Calculated properties

With PBEsol on HSE06 geometries, we obtain for an O vacancy with added Cl (charge +1; 1.5 Å into the amorphous InGaZnO4 from the interface; nearest its centre are Cl at 0.0 Å, In at 2.6 Å and In at 2.6 Å) in a stack of a-SiO2-coated a-InGaZnO4 (remark: atoms' shifts narrowly missed their lab check; one small model of the interface) an initial-state O 1s core-level shift (CLS) in binding energy due to the defect for a single atom at 3.0 Å from its centre (higher in value of 2 inequivalent sites there) of 0.34 eV, a defect-induced O 1s BE shift without final-state effects (one atom 3.2 Å from the defect center, 3rd highest signed value of the 3 site types there) of 0.09 eV, an initial-state O 1s BE shift due to the defect for the atom with the 2nd highest of 3 distinct values 3.2 Å from its center of 0.15 eV, a change in O 1s binding energy on introducing the defect (initial-state model, single-atom value, highest among 3 kinds of site 3.2 Å from the defect centre) of 0.56 eV, a defect-induced initial-state O 1s core-level shift for one atom 3.3 Å from the defect center of 0.43 eV and a defect-induced O 1s core-level binding energy shift (initial-state approximation, single atom at 3.4 Å from the defect centre, lower-valued of 2 groups there) of 0.17 eV. With PBEsol on HSE06 geometries, we obtain for an O vacancy (charge +2; 5.6 Å into the amorphous Hf0.5Zr0.5O2 from the interface; nearest its centre are Zr at 2.0 Å, O at 2.1 Å and O at 2.1 Å) in a stack of a-Hf0.5Zr0.5O2-coated a-SiO2 (remark: atoms' shifts narrowly missed their lab check; one small model of the interface; includes a wider rearrangement of the stack) a defect-induced initial-state O 1s core-level shift for one atom 3.6 Å from the defect center of 0.24 eV, a defect-induced ΔEB(O 1s) (initial state, averaged over 2 atoms 3.8 Å from the defect center) of 0.35 eV, a defect-induced initial-state Hf 4f core-level shift for one atom 3.8 Å from the defect center of 0.26 eV and a defect-induced initial-state O 1s core-level shift for one atom 3.9 Å from the defect center of 0.28 eV. With PBEsol on HSE06 geometries, we obtain for interstitial H (charge +1; 1.3 Å into the amorphous SiO2 from the interface; nearest its centre are H at 0.0 Å, O at 1.0 Å and O at 1.5 Å) in a stack of SiO2 on 4H-SiC(1-100) (remark: atoms' shifts narrowly missed their lab check; one small model of the interface) a defect-induced initial-state O 1s core-level shift for one atom 1.0 Å from the defect center of 2.56 eV, a defect-induced initial-state O 1s core-level shift for one atom 1.5 Å from the defect center of 1.66 eV, a defect-induced initial-state Si 2p core-level shift for one atom 2.3 Å from the defect center of 1.06 eV, a defect-induced initial-state Si 2p core-level shift for one atom 2.5 Å from the defect center of 1.03 eV, a defect-induced initial-state Si 2p core-level shift for one atom 2.6 Å from the defect center of 0.91 eV and a defect-induced initial-state O 1s core-level shift for one atom 2.6 Å from the defect center of 0.82 eV. With PBEsol on HSE06 geometries, we obtain for an O vacancy with added N (charge +5; 1.9 Å into the amorphous InGaZnO4 from the interface; nearest its centre are N at 0.0 Å, O at 1.2 Å and O at 1.3 Å) in a stack of a-Al2O3-coated a-InGaZnO4 (remark: atoms' shifts narrowly missed their lab check; one small model of the interface; includes a wider rearrangement of the stack; an unsure alignment; atoms move off their sites; the passivant doesn't stay bonded at the defect) a defect-induced initial-state O 1s core-level shift for one atom 1.2 Å from the defect center of 3.87 eV, a defect-induced initial-state O 1s core-level shift for one atom 1.3 Å from the defect center of 3.60 eV, a defect-induced initial-state In 3d core-level shift for one atom 2.8 Å from the defect center of 1.14 eV, a defect-induced O 1s core-level binding energy shift (initial-state approximation, single atom at 2.8 Å from the defect centre, lower-valued of 2 groups there) of 0.73 eV, an initial-state O 1s core-level shift (CLS) in binding energy due to the defect for a single atom at 2.8 Å from its centre (higher in value of 2 inequivalent sites there) of 0.84 eV and a defect-induced initial-state Zn 2p core-level shift for one atom 2.8 Å from the defect center of 0.58 eV.